DFT results

Crystal  Symmetry  Case  Method  Remark  Result
V3C2Si  P63/mmc  silicon-site aluminum, 1/8 substitution  DFT (PBEsol)  -  ΔE_sub 0.01 eV
GaInPd2Ti2  P-6m2  -  MS1  -  average DOS within approximately ±0.4 eV of the Fermi level 0.665 states/eV per atom
MgY2S3  I4/mmm  -  DFT (r2SCAN)  -  enthalpy of formation -2.05 eV per atom
Al2MnTi(110) slab  P4/mmm  3.9 Å slab  DFT (r2SCAN)  -  surface energy γ 1.66 J/m²
BiIn2Pt9  P4/mmm  -  r²SCAN-L  -  average DOS within approximately ±0.4 eV of the Fermi level 0.512 states/eV per atom
Nb5Se4  I4/m  niobium-site yttrium (7-fold site), 1/15 substitution  DFT (r2SCAN)  -  ΔE_sub -1.17 eV
ScCu5Ga7  C2  neutral C interstitial, 26-atom cell, from the pure elements  PET-OMat-S (machine-learned potential)  -  E_f 2.71 eV
Sr3Al2SnO9  P-3m1  neutral H interstitial, 45-atom cell, from the pure elements  hybrid DFT (HSE06)  doubtful: it includes the strain energy of another functional's geometry  E_f -2.42 eV
chalcopyrite copper aluminum ditelluride  -  aluminum-site manganese, 1/10 substitution  hybrid DFT (HSE06)  doubtful  ΔE_sub 0.61 eV
Cu3Pd3Cr(0001) slab  P63/m  4.4 Å slab  hybrid DFT (HSE06)  not the ground state; doubtful: it includes the strain energy of another functional's geometry  surface energy γ 1.24 J/m²
Cd2STe(010) slab  Pmc21  7.5 Å slab  hybrid DFT (HSE06)  -  electron affinity (EA) 3.96 eV
In5AsSb4  Cm  neutral hydrogen interstitial, supercell size: 30 atoms  hybrid DFT (HSE06)  -  theoretical largest eigenvalue gap in the neighborhood of the Fermi level 0.227 eV; theoretical energy separation between the highest filled and lowest empty states 0.000 eV